First-principles data

| Crystal | Symmetry | Method | Shear modulus [GPa] | Young's modulus [GPa] |
|---|---|---|---|---|
| PdAu | I41/amd | r²SCAN | 47 | 129 |